Neutral In on the Sn site in Sr2InSn [Fm-3m] (32-atom cell, μi = μi(pure element)) was studied in N12 (remark: doubtful: it includes the strain energy of another functional's geometry), where its defect formation enthalpy ΔHf equals 0.4 eV.
The (11-20) surface plane of Zn2InSb2 [P-3m1] (8.6 Å thick film) was studied in r²SCAN+SOC, where its DOS near EF (about ±0.2 eV) equals 0.367 states/eV per atom.
Within DFT-LDA, the (110) surface of Ti5In4 [I4/mmm] (7.1 Å film) (remark: doubtful: it includes the strain energy of another functional's geometry) is found to have a specific surface energy of 2.0 J m⁻².
Sr5CaAs4P2 [Amm2] was studied in HSE, where its ΔHf equals -1.2 eV atom⁻¹.
Within HSE, niobium diboride (NbB2) [P6_3/mmc] is found to have a ΔHf of -0.7 eV atom⁻¹. When NbB2 (hexagonal, P6/mmm) is measured, the formation enthalpy is -246.9 kJ/mol.
Within r²SCAN, Ag3Al2GaS6 [P31m] (remark: doubtful) is found to have a hole conductivity effective mass (directional harmonic mean) of 0.668 mₑ.
Ni12CrGe5 [P-62m] (well-separated dopants) was studied in GGA-PBEsol, where its DOS near EF (about ±0.4 eV) equals 0.739 states/eV per atom, its spin polarisation of the electronic states near the Fermi level equals 20.65 %, its net magnetic moment of the simulation cell (spin only) equals 5.576 μ_B, its highest spin moment of any atom equals 2.294 μ_B and its pair interaction energy E_int (negative values indicate attraction) equals 0.121 eV.
The (10-10) surface plane of Ti3Ni3GeSi2 [P-62m] (21.0 Å thick film) was studied in vdW-DF2, where its work function equals 4.0 eV.